{"compound": "orthorhombic Bi2Se3", "method": "r2SCAN+D3", "formation energy from the elements [eV atom⁻¹]": -0.43, "experimental value": "Bi2Se3 (R-3m): formation enthalpy -139.95 kJ/mol"}